| Compound | System | Functional | Remark | Ground-state QTAIM charge of Zr [e] | net Bader charge of the core-ionized zirconium atom, core-hole charge included [e] |
|---|---|---|---|---|---|
| hydroxylated monoclinic ZrO2(-111), with 4.5 bridging OH per nm² | surface Zr atom (bonded to 6 O, and to F of the adsorbate; 1.6 Å below the adsorbate-free surface's top heavy atom) beside intact adsorbed XeF2, coverage 0.75 per nm² | r²SCAN on r²SCAN+rVV10 geometries | at best metastable, as a reacted form is lower | 2.66 | 2.72 |